silver aluminum selenide (AgAlSe2) [Pna2_1] by HSE06 -> ΔHf -0.77 eV/atom
PrTeCl [P4/nmm], (100) surface, 6.6 Å film by PBEsol -> highest spin moment of any atom 2.082 μ_B
BI12Zr6 [R-3], substitutional lead impurity at the zirconium site (PbZr), 1 out of 12 by r2SCAN -> a-axis lattice constant 15.09 Å, c lattice constant 10.35 Å, mean separation between the doped site and its nearest neighbour (NN) 2.438 Å, relative change in volume per atom 3.979 %
barium titanium tin oxide (Ba2TiSnO6) [Pmm2], substitutional arsenic impurity at the oxygen site (AsO) (site 1 of 5), 1 out of 24 by SevenNet-l3i5 (machine-learned potential) -> substitutional energy 7.13 eV
barium zinc antimonide (BaZn2Sb2), (100) film, thickness ≈ 13 Å, indices referred to the ordered cell by PBEsol -> electronic density of states near the Fermi level (within about 0.2 eV) 0.380 states/eV per atom
Pb6S2SeTe3 [Pmmm] by r2SCAN -> mean atomic volume 31.3 Å³ per atom
Mg3AuAg2 [P4/mmm] by LDA -> calculated bandgap 0.00 eV
As3Se4 [R-3m], sheet, 1 layer by r2SCAN+rVV10 -> work function Φ 4.55 eV
Mg2RuCoSb2 [C2/c], Fe substituting for Co, 1 in 4 by r2SCAN -> electronic density of states near the Fermi level (within about 0.4 eV) 0.470 states/eV per atom, spin polarization near the Fermi level 1.54 %, total magnetization of the cell 5.499 μ_B, highest spin moment of any atom 2.883 μ_B
ScPt2In intermetallic, (110) film, ca. 7 Å thick, outermost indium exchanged for tin by r2SCAN -> calculated bandgap 0.00 eV
CdZn2S2Se [R3m], (11-20) surface, 7.9 Å film by PBEsol -> CBM depth below vacuum 3.92 eV
CdHg3ZnTe5 [Imm2] by HSE06 -> calculated lowest direct band-gap energy E_dir 0.515 eV
Ga4Al4Se7S [P3m1], neutral Se-on-Ga antisite (site 3 of 4), 48-atom cell by r2SCAN+D3(BJ) -> mean outward displacement of first-shell atoms from the defect site 0.307 Å, maximum atomic displacement in the host lattice 0.577 Å
mercury chromium oxide (HgCr2O4) [I4_1/amd], neutral vacancy on the mercury sublattice (VHg), supercell of 28 atoms by BEEF-vdW -> calculated largest spacing between adjacent energy levels near the Fermi level 0.787 eV, calculated gap between the highest occupied and lowest unoccupied levels 0.000 eV
HgSSe2Zn2 [Cm] by Stillinger-Weber (force field) -> lowest ω_opt(Γ) (< 0 if imaginary) 71.62 cm^-1
Ir3PtAl4 [P4/mmm] by optB88-vdW -> electronic density of states near the Fermi level (within about 0.4 eV) 0.205 states/eV per atom